disilicon dinitride oxide (Si$_2$N$_2$O), N recoil, sinoite (c < b < a), bonded to 3 Si, 200-atom model, 0 K, kick ~3° from [-100], 76° from aiming at a bonded neighbour, trajectory line 0.2 Å from the N atom 3.9 Å ahead by r²SCAN molecular dynamics → farthest excursion of the struck atom (after a recoil of 11.9 eV) 1.63 Å, farthest excursion of the struck atom (after a recoil of 14.3 eV) 1.91 Å, farthest excursion of the struck atom (after a recoil of 17.2 eV) 2.72 Å, farthest excursion of the struck atom (after a recoil of 18.8 eV) 3.02 Å, farthest excursion of the struck atom (after a recoil of 20.6 eV) 3.15 Å